First-principles data

## Ga2Al2AsSb3 (P3m1, No. 156)
LDA results
lowest Γ-point phonon frequency excluding acoustic modes (imaginary reported as negative): 39.88 cm^-1